Calculated properties

CuMg2Sc (space group C2/m), Cd-on-Mg substitution (12-fold site), 1 in 16
functional: r2SCAN meta-GGA
lattice parameter a: 6.341 Å
b-axis lattice constant: 6.340 Å
c-axis lattice parameter: 8.342 Å
avg. dopant–NN distance (12 neighbors): 3.175 Å
volume change per atom: -0.706 %

AsB8N3P4 (space group Pmm2)
functional: HSE06 hybrid DFT
lattice parameter a: 3.001 Å
b-axis lattice constant: 6.007 Å
c-axis lattice parameter: 8.432 Å

Ni3Sb (space group Pm-3m)
functional: r2SCAN meta-GGA
lattice parameter a: 3.693 Å
mass per unit volume: 9.823 g cm⁻³
average distance from each atom to its closest neighbor: 2.611 Å
shortest nearest-neighbor distance: 2.611 Å

CaMg2Cu2 (space group I4/mmm)
functional: r2SCAN meta-GGA
lattice parameter a: 4.193 Å
c-axis lattice parameter: 11.62 Å
mass per unit volume: 3.506 g cm⁻³
average distance from each atom to its closest neighbor: 2.671 Å
shortest nearest-neighbor distance: 2.368 Å

ZrMo2O8 (space group P-3m1)
functional: r2SCAN+D3(BJ)
lattice parameter a: 5.909 Å
c-axis lattice parameter: 5.695 Å

Al3Pd2Y (space group P6/mmm), Cd-on-Al substitution, 1 in 18
functional: r2SCAN meta-GGA
lattice parameter a: 5.373 Å
c-axis lattice parameter: 4.218 Å
avg. dopant–NN distance (8 neighbors): 2.728 Å
volume change per atom: 0.944 %

Cd5OS4 (space group I-4m2), Te-on-S substitution (site 2 of 2), 1 in 12
functional: HSE06 hybrid DFT
lattice parameter a: 4.114 Å
c-axis lattice parameter: 28.10 Å
avg. dopant–NN distance (4 neighbors): 2.762 Å
volume change per atom: 2.219 %

CrNiPdPt (space group F222), W-on-Cr substitution, 1 in 8
functional: DFT (PBEsol)
lattice parameter a: 5.343 Å
b-axis lattice constant: 5.345 Å
c-axis lattice parameter: 7.385 Å
avg. dopant–NN distance (12 neighbors): 2.651 Å
volume change per atom: 0.835 %

MgS4SnTl2 (space group I-42m), Ge-on-Sn substitution, 1 in 4
functional: HSE06 hybrid DFT
lattice parameter a: 7.944 Å
c-axis lattice parameter: 6.536 Å
avg. dopant–NN distance (4 neighbors): 2.235 Å
volume change per atom: -0.809 %

Hf2O6Ti (space group P42/mnm)
functional: r2SCAN meta-GGA
lattice parameter a: 4.756 Å
c-axis lattice parameter: 9.400 Å

PbS (lead sulfide) (space group P21/m), Sn-on-Pb substitution (6-fold site), 1 in 16
functional: r2SCAN meta-GGA
lattice parameter a: 5.928 Å
b-axis lattice constant: 4.002 Å
c-axis lattice parameter: 10.18 Å
avg. dopant–NN distance (6 neighbors): 3.003 Å
volume change per atom: -0.344 %

wurtzite ZnS (space group P63mc), Cr substituting for Zn, 25% Cr
functional: r2SCAN meta-GGA
lattice parameter a: 3.794 Å
c-axis lattice parameter: 6.381 Å
avg. dopant–NN distance (4 neighbors): 2.390 Å
volume change per atom: 1.535 %

Ca2Ga3Ni2 (space group C2/m)
functional: r2SCAN meta-GGA
lattice parameter a: 10.38 Å
b-axis lattice constant: 3.971 Å
c-axis lattice parameter: 7.123 Å
mass per unit volume: 5.295 g cm⁻³
average distance from each atom to its closest neighbor: 2.545 Å
angle between the a and c axes of the conventional cell: 119.7 °

RhSi2V5 (space group P-4m2), Cu-on-Rh substitution, 1 in 4
functional: r2SCAN meta-GGA
lattice parameter a: 4.636 Å
c-axis lattice parameter: 4.736 Å
avg. dopant–NN distance (14 neighbors): 2.716 Å
volume change per atom: -0.185 %

orthorhombic lanthanum tantalate, Se-on-O substitution (site 4 of 4), 12.5% Se
functional: HSE06 hybrid DFT
lattice parameter a: 3.930 Å
b-axis lattice constant: 16.51 Å
c-axis lattice parameter: 5.783 Å
avg. dopant–NN distance (2 neighbors): 2.727 Å
volume change per atom: 12.78 %

CoSe2Ti3Zr3 (space group P-62m), Cl-on-Se substitution, 25% Cl
functional: r2SCAN meta-GGA
lattice parameter a: 7.135 Å
c-axis lattice parameter: 3.492 Å
avg. dopant–NN distance (9 neighbors): 2.775 Å
volume change per atom: -0.977 %